| crystal | case | theory | out-of-plane kinetic energy of the palladium atom at 16.84 fs [eV] | out-of-plane kinetic energy of the palladium atom at 35.42 fs [eV] | out-of-plane kinetic energy of the palladium atom at 52.36 fs [eV] | out-of-plane kinetic energy of the palladium atom at 75.34 fs [eV] | out-of-plane kinetic energy of the palladium atom at 102.78 fs [eV] | out-of-plane kinetic energy of the palladium atom at 130.54 fs [eV] |
|---|---|---|---|---|---|---|---|---|
| bare Pd(100) slab | recoil ejection of Pd from the surface, 1.21 nm² cell at 0 K, one run after an energy transfer of 5.426 eV knocks the outermost Pd outward along the normal, initially 8 Pd–Pd bonds to the surface | r2SCAN molecular dynamics | 4.99 | 4.19 | 3.45 | 2.52 | 1.68 | 1.16 |